DFT results

1. (100) La₂Sb surface (I4/mmm, no. 139), film 7.0 angstroms in thickness: revPBE (remark: doubtful: it includes the strain energy of another functional's geometry) E_surf 0.8 J/m²